DFT results

LiMg2Pt in Fm-3m
functional: r2SCAN+rVV10
density of states within about 0.4 eV of the Fermi level: 0.327 states/eV per atom

Ga4SeS3 in P3m1, neutral Ga-on-Se antisite (Ga_Se), (0001)-oriented, in-plane biaxial strain of -0.8%, supercell size 32 atoms
functional: TASK
remark: doubtful
net spin moment of the cell: 0.124 μB
largest spin moment on one atom: 0.010 μB

CdGePAs(11-20) surface in R3m, thickness t = 6.1 Å
functional: DFT (PBEsol)
mean distance to the nearest neighbour: 2.411 Å
distance between the film's outermost nuclei: 4.951 Å
shortest distance between two atoms: 2.326 Å

Na6MnCl8 in Fm-3m
functional: PET-OMat-S (machine-learned potential)
bulk modulus: 21 GPa